Computed values

formula & symmetry & system & theory & remark & surface energy per unit area [J m⁻²] \\
\hline
ordered Sr0.8Ca0.2O (001) surface & I4/m, No. 87 & 7.6 Å thick & rigid-ion Morse (force field) & - & 0.61 \\
In3BiTe4 & I4/mmm & (100) surface, 9.4 Å film & HISS & doubtful: it includes the strain energy of another functional's geometry & 0.25 \\
Cu1 O3 V1 (010) surface & Cm, No. 8 & 11.0 Å thick & SevenNet-l3i5 (machine-learned potential) & - & 0.60 \\
Al3 Au1 Si2 Y3 (10-10) surface & P-62m, No. 189 & 6.0 Å thick & LDA & doubtful: it includes the strain energy of another functional's geometry & 1.39 \\
Cr1 Ir3 (100) surface & Pmmn, No. 59 & 8.5 Å thick & r2SCAN & - & 2.32 \\
ThCr2Si2-type SmCo2Si2 (101) surface & - & 7.2 Å thick & MACE-MPA-0 (machine-learned potential) & - & 1.84 \\
ScPtGaAl & Cmc21 & (010) surface, 9.7 Å film & HISS & doubtful: it includes the strain energy of another functional's geometry & 1.64 \\
Pb1 Se2 Sn1 (001) surface & Cmmm, No. 65 & 15.1 Å thick & r2SCAN & - & 0.20 \\